{"compound": "Fe4Co2SiGe", "space_group": "P-4m2, no. 115", "method": "optPBE-vdW", "net magnetization [μ_B/atom]": 1.24}
{"compound": "W3MoSe6Te2", "space_group": "Pmm2, no. 25", "system": "+6.75% [010]/[001] shear strain", "method": "optB88-vdW", "mh* (harmonic average over directions) [m_0]": 1.067}
{"compound": "BaPdGa6", "space_group": "P4/mmm", "system": "+1% biaxial strain in the (001) plane", "method": "TM", "remark": "doubtful", "density of states within about 0.2 eV of the Fermi energy [states/eV per atom]": 0.372}
{"compound": "MgZnV2O6", "space_group": "Amm2, no. 38", "system": "parallel spin configuration", "method": "HSE", "net magnetization [μ_B/atom]": 0.20}
{"compound": "In5BP4Sb2", "space_group": "Pm", "method": "HSE", "computed energy band gap [eV]": 0.53}
{"compound": "Sc5GaN6", "space_group": "C2/m", "system": "+3% biaxial strain in the (001) plane", "method": "GGA-PBEsol", "remark": "doubtful: the gap is so narrow that the bands may be inverted", "effective mass of electrons [m_0]": 0.29}
{"compound": "NiPtPdSi3", "space_group": "P4mm", "system": "at 20 GPa", "method": "rev-vdW-DF2", "computed energy band gap [eV]": 0.00}
{"compound": "Al2STe2", "space_group": "Imm2, no. 44", "method": "GGA-PBEsol", "polycrystalline shear wave velocity [km s⁻¹]": 2.054, "θD from the mean sound velocity [K]": 221.7}
{"compound": "Ti3Sn", "space_group": "Pm-3m, no. 221", "system": "+1.6% (001) biaxial strain", "method": "vdW-DF2", "Fermi velocity averaged over the Fermi surface [10⁵ m/s]": 1.643, "elastic strain energy [meV atom⁻¹]": 1.508, "average in-plane normal stress (+ tensile, − compressive) [GPa]": 0.681}
{"compound": "CsCl-type RhIn", "space_group": "Pm-3m, no. 221", "system": "biaxially strained by +3% in the (001) plane, cell otherwise fixed", "method": "PET-OMAD-S (machine-learned potential)", "elastic strain energy [meV atom⁻¹]": 26.81, "average in-plane normal stress (+ tensile, − compressive) [GPa]": 8.270}
{"compound": "C10H6Br2AgI4N2", "space_group": "P-1, no. 2", "system": "pressure: 1 GPa", "method": "LDA", "atomic volume [Å^3/atom]": 16.0}
{"compound": "SiSSe", "space_group": "Pm, no. 6", "method": "HSE06+D3", "D_calc [g/cm³]": 3.238, "average nearest-neighbor distance [Å]": 2.193, "experiment": "SiSSe (phase not stated): density 2.63 g/cm³ (orthorhombic, shock-synthesised)"}